Simulation summary

## ZnSi2As2 (I41/amd, tetragonal)
r2SCAN+rVV10 results
shear modulus μ: 49 GPa
elastic modulus (E): 122 GPa

## La8Cu7O19 (C2/c, monoclinic)
r2SCAN+U results
shear modulus μ: 65 GPa
elastic modulus (E): 169 GPa

## V2O5 (P212121, orthorhombic)
r2SCAN+U results
shear modulus μ: 33 GPa
elastic modulus (E): 75 GPa

## La3Lu5Pd4 (P4/mmm, tetragonal)
r2SCAN results
shear modulus μ: 29 GPa
elastic modulus (E): 75 GPa

## PbNb2O6 (C2/c, monoclinic)
r2SCAN results
shear modulus μ: 53 GPa
elastic modulus (E): 137 GPa
experiment: PbNb2O6 (Amm2): Young's modulus = 62 GPa (298 K, poled ceramic)

## CaNiO2 (R-3m)
r2SCAN+U results
shear modulus μ: 88 GPa
elastic modulus (E): 223 GPa

## K3Cu2MgF9 (P4/nbm, tetragonal)
r2SCAN results
shear modulus μ: 38 GPa
elastic modulus (E): 96 GPa

## Ba2TiNb4O9 (P4/mmm)
r2SCAN results
shear modulus μ: 117 GPa
elastic modulus (E): 293 GPa

## TlNi3ScHf3Te8 (Cm, monoclinic)
r2SCAN results
shear modulus μ: 14 GPa
elastic modulus (E): 34 GPa

## BaZr4(PO4)6 (R-3, rhombohedral)
r2SCAN results
shear modulus μ: 46 GPa
elastic modulus (E): 110 GPa

## Gd2AsO2 (P-1)
r2SCAN results
shear modulus μ: 34 GPa
elastic modulus (E): 89 GPa

## Co7Ni8Ga (Cmmm, orthorhombic)
r2SCAN results
shear modulus μ: 82 GPa
elastic modulus (E): 217 GPa

## PtSiS (P213)
r2SCAN+D4 results
shear modulus μ: 94 GPa
elastic modulus (E): 237 GPa

## ordered GeSe0.5S0.5 (P21/m, monoclinic)
r2SCAN+D4 results
shear modulus μ: 20 GPa
elastic modulus (E): 49 GPa

## Zr3BeB5 (P-6m2, hexagonal)
r2SCAN results
shear modulus μ: 204 GPa
elastic modulus (E): 469 GPa

## CrGeAsO6 (P42nm, tetragonal)
r2SCAN+U results
shear modulus μ: 141 GPa
elastic modulus (E): 354 GPa

## Zn4As2Br3 (Pa-3, cubic)
r2SCAN results
shear modulus μ: 24 GPa
elastic modulus (E): 59 GPa

## SrFe2Si2 (I4/mmm, tetragonal)
r2SCAN results
shear modulus μ: 54 GPa
elastic modulus (E): 122 GPa

## CdGa2SnP4 (P-42m, tetragonal)
r2SCAN+rVV10 results
shear modulus μ: 41 GPa
elastic modulus (E): 105 GPa

## MoAlB4 (P6/mmm, hexagonal)
r2SCAN results
shear modulus μ: 145 GPa
elastic modulus (E): 362 GPa

## NbGaSi (Fdd2, orthorhombic)
r2SCAN results
shear modulus μ: 109 GPa
elastic modulus (E): 266 GPa

## VCr3SiB4 (Imm2, orthorhombic)
r2SCAN results
shear modulus μ: 196 GPa
elastic modulus (E): 482 GPa

## monoclinic La2Ti2O7
r2SCAN results
shear modulus μ: 69 GPa
elastic modulus (E): 179 GPa

## LiPd2Be15 (P-6m2, hexagonal)
r2SCAN results
shear modulus μ: 123 GPa
elastic modulus (E): 279 GPa

## In3O4 (Fd-3m, cubic)
r2SCAN+rVV10 results
shear modulus μ: 35 GPa
elastic modulus (E): 97 GPa

## HoSc2Fe9 (R-3m, rhombohedral)
r2SCAN results
shear modulus μ: 65 GPa
elastic modulus (E): 164 GPa

## Mo3O3N (P63/m)
PBEsol results
shear modulus μ: 100 GPa
elastic modulus (E): 256 GPa

## YCu2Zn (P63/mmc, hexagonal)
r2SCAN results
shear modulus μ: 29 GPa
elastic modulus (E): 79 GPa

## Li4Cu2Te3 (P-3m1, trigonal)
r2SCAN+D4 results
shear modulus μ: 19 GPa
elastic modulus (E): 49 GPa

## LiCrO2 (Pnma)
r2SCAN results
shear modulus μ: 110 GPa
elastic modulus (E): 270 GPa

## half-Heusler TaFeSb (F-43m)
r2SCAN results
shear modulus μ: 99 GPa
elastic modulus (E): 253 GPa

## Lu3ScO6 (Ia-3, cubic)
r2SCAN results
shear modulus μ: 77 GPa
elastic modulus (E): 200 GPa